{"compound": "Y2WO6 (yttrium oxytungstate)", "space_group": "Pbcn", "method": "hybrid DFT (HSE06)", "calculated minimum direct band gap [eV]": 3.86, "density ρ [g cm⁻³]": 6.57, "experiment": "Y2WO6 (P21/m): density = 6630 kg/m³"}
{"compound": "Ga4ZnP4S", "space_group": "R3m", "method": "hybrid DFT (HSE06)", "calculated minimum direct band gap [eV]": 1.36}